We ran r2SCAN+rVV10 on KPuSn2Cl8 (space group P-1) and found that its magnitude of the Pu spin magnetic moment with spin-orbit coupling is 4.55 Bohr magnetons and its net spin moment with SOC is 4.85 μB per formula unit.

We ran r²SCAN on Mn₂Pd₃Sn (space group C2/m) and found that its magnitude of the Mn spin magnetic moment with spin-orbit coupling is 4.16 Bohr magnetons.

We ran r2SCAN+rVV10 on Tl₃CdPu₂S₆ (space group C2/m) and found that its magnitude of the Pu spin magnetic moment with spin-orbit coupling is 4.18 Bohr magnetons.

We ran r²SCAN on MnRhTiTe₄ (space group P1) and found that its magnitude of the Mn spin magnetic moment with spin-orbit coupling is 4.22 Bohr magnetons, its magnitude of the Ti spin magnetic moment with spin-orbit coupling is 0.53 Bohr magnetons and its net spin moment with SOC is 0.71 μB per formula unit.